First-principles data

| Formula | Space group | Method | Result |
|---|---|---|---|
| SrCaPd2Ge2 | P21 | r2SCAN | density ρ 5.74 g cm⁻³; formation energy with respect to competing phases 44 meV atom⁻¹; cohesion energy 4.07 eV per atom; DOS at the Fermi level 0.22 per eV per atom |
| AgPS3 | C2/m | r2SCAN+rVV10 | density ρ 3.72 g cm⁻³; formation energy with respect to competing phases -1 meV atom⁻¹; cohesion energy 3.43 eV per atom |